DFT results

## PbSnWO6 (space group P-31c)
r2SCAN results
hole effective mass in the ab plane: 0.83 m0
m*_h,∥c: 0.54 m0

## anatase-type SnO2
r2SCAN results
hole effective mass in the ab plane: 3.1 m0
m*_h,∥c: 9.8 m0

## Nd3AgSiSe7 (space group P63)
r2SCAN+rVV10 results
hole effective mass in the ab plane: 0.74 m0
m*_h,∥c: 3.4 m0

## C4H8N4O2 (space group P-1)
r2SCAN+rVV10 results
m*_h (15° off [011]): 3.6 m0
m*_h (25° off [1−10]): 5.8 m0
hole mass 27° off the a-axis: 7.7 m0